Simulation summary

1. fluorinated anatase TiO2(001), with 4.7 terminal F per nm², etch step HCl(g) → Cl (on 1 Ti) + H (on 1 O) (HCl splitting its H-Cl bond, starting over Ti and O), surface area of 1.28 nm² per cell: RPBE//r2SCAN+rVV10 (remark: not checked against measurements; other bonds change too) overall reaction energy of the same dissociative step from non-interacting reactants to the most stable final state found (which may not be bonded as written) 0.08 eV